Within PBEsol on HSE06 geometries, Nb on Si's site in alpha-quartz SiO2 in P3221 (charge -1, spin 1, about C2 symmetry) is found to have a sum of Nb atomic spin populations of 1.44 electrons, a sum of O atomic spin populations of 0.52 electrons and a sum of Si atomic spin populations of 0.04 electrons.